First-principles data

[DFT (r2SCAN)] Ga2 Ta1(116) surface (I41/amd): γ_surf = 1.11 J m-2
[Boltzmann equation in r2SCAN] Mn3 O6 W1 (R-3) (remark: without scattering by spins): ratio of κ_L in the most conductive direction to that in the least conductive at 300 K (Boltzmann transport, r²SCAN) = 1.24, r2SCAN BTE phonon thermal conductivity κ_ph in the direction of poorest heat conduction at 300 K = 1.62 W/m·K, r2SCAN direction-averaged lattice thermal conductivity κ_L at 300 K = 1.88 W/m·K